Simulation summary

At the r²SCAN+U level, CrFe3O6 (space group Cm) shows an E_form of -1.8 eV atom⁻¹.
At the r²SCAN level, Ca2MgN3Sm (space group P4/mmm) shows an E_form of -1.0 eV atom⁻¹.
According to r²SCAN, O2Sr3 (space group Pmmn) has an E_form of -2.3 eV atom⁻¹.
At the r²SCAN+U level, BaCuFeO5Y (space group P4mm) shows an E_form of -2.5 eV atom⁻¹.
At the r²SCAN+U level, Ba2F7Mn (space group P2_1/c) shows an E_form of -3.6 eV atom⁻¹.
According to HSE, cubic nickel rhodite has an E_form of -1.1 eV atom⁻¹.
At the r²SCAN level, Ti9Sn2Si2C6 (space group R-3m) shows an E_form of -0.8 eV atom⁻¹.
At the r²SCAN level, Mn2Na4O10RhSc3 (space group Cm) shows an E_form of -2.5 eV atom⁻¹.
At the r²SCAN+U level, MgMn2MoO6 (space group P2_1) shows an E_form of -2.1 eV atom⁻¹.
According to r²SCAN+rVV10, phosphorus(V) nitride (P3N5) (space group P-3) has an E_form of -0.3 eV atom⁻¹. As measured, P3N5 (phase not stated) has a formation enthalpy of -71.4 kcal/mol, or -0.387 eV/atom (298 K).
According to r²SCAN+U, TlNiInI6 (space group P21/c) has an E_form of -0.5 eV atom⁻¹.
According to r²SCAN, MgNpO6Ti (space group P-1) has an E_form of -3.1 eV atom⁻¹.
At the MS2 level, Cu4Y3 (space group Immm) shows an E_form of -0.2 eV atom⁻¹.
According to HSE, BaFe4MgO8 (space group P-31m) has an E_form of -2.1 eV atom⁻¹.
According to r²SCAN, Cr4LaN4 (space group I4/m) has an E_form of -0.8 eV atom⁻¹.
According to r²SCAN+rVV10, Se5Ta2 (space group Pmmn) has an E_form of -0.8 eV atom⁻¹.
At the r²SCAN+rVV10 level, As3Pd5 (space group Pmm2) shows an E_form of -0.3 eV atom⁻¹.
According to r²SCAN, AlPt4Sc (space group I4/mmm) has an E_form of -1.1 eV atom⁻¹.
At the r²SCAN level, yttrium monoaluminate (YAlO3) (space group Cmcm) shows an E_form of -3.5 eV atom⁻¹. When YAlO3 (perovskite, Pnma) is measured, the formation enthalpy is -1813.4 kJ/mol (298 K).
According to r²SCAN, ScSe3Y (space group Pnma) has an E_form of -2.1 eV atom⁻¹.
At the r²SCAN+U level, monoclinic divanadium trioxide shows an E_form of -2.5 eV atom⁻¹. Experiment gives V2O3 (corundum, R-3c) a formation enthalpy of -1229 kJ/mol.
According to r²SCAN, CuSiTi (space group Pnma) has an E_form of -0.6 eV atom⁻¹.
At the r²SCAN level, beta-SrCN2 (space group R-3m) shows an E_form of -1.0 eV atom⁻¹. In experiments on SrCN2 (phase not stated), the formation enthalpy is -72.5 kcal/mol, or -0.786 eV/atom (298 K).
At the r²SCAN level, N2SrZr (space group P6_3/mmc) shows an E_form of -1.6 eV atom⁻¹.
According to r²SCAN+rVV10, Bi5CsFe6O17 (space group C2) has an E_form of -1.5 eV atom⁻¹.
At the r²SCAN+rVV10 level, Sn2GeO4 (space group Pc) shows an E_form of -1.4 eV atom⁻¹.
According to r²SCAN, Pa2Sn4O9 (space group C2/m) has an E_form of -2.4 eV atom⁻¹.
At the r²SCAN level, Ca7LaLi4N8Ni4 (space group P-4) shows an E_form of -0.8 eV atom⁻¹.
At the r²SCAN level, BaCaO5Pd2 (space group P2_1) shows an E_form of -1.7 eV atom⁻¹.
According to r²SCAN+rVV10, chromium sesquiselenide (Cr2Se3) (space group Pbcn) has an E_form of -0.8 eV atom⁻¹. Experiment gives Cr2Se3 (γ) a formation enthalpy of -246.7 kJ/mol, or -0.51138 eV/atom (298 K).
According to r²SCAN, CoMn2Zn (space group P4_2/mnm) has an E_form of -0.1 eV atom⁻¹.
According to r²SCAN, Ba8Ca4Ru4Sb13 (space group P-1) has an E_form of -0.9 eV atom⁻¹.